Calculated properties

Compound  Symmetry  Theory  Result
orthorhombic Pt$_2$CuSn  Pmmn, #59  r²SCAN  unscreened Drude ħω_p 7.18 eV; lowest unscreened intraband plasma energy over electric-field directions 5.78 eV; first (lowest) plasmon energy 16.21 eV; localised surface plasmon Q factor (−ε$_1$/ε$_2$) for 633 nm light 0.32; opaque-surface solar absorptance α$_{sol}$ 36 %; T$_{vis}$ of a 10 nm film 36 %
WO(P2O7)  Pnma  r²SCAN  valence-band separation E$_{v1}$ − E$_{v2}$ 0.00 eV
Sn4Sb3  R-3m  r2SCAN+rVV10  per-atom electron population of the occupied Sb(5p) states 3.4; occupied Sb 5p band centre relative to E$_F$ -2.94 eV
Pb3Bi2F12  P1  r²SCAN  per-atom electron population of the occupied Bi(6p) states 1.0; centre of gravity of the occupied Bi 6p states with respect to the top of the valence band -3.97 eV; per-atom electron population of the occupied F(2p) states 5.6; centre of gravity of the occupied F 2p states with respect to the top of the valence band -2.59 eV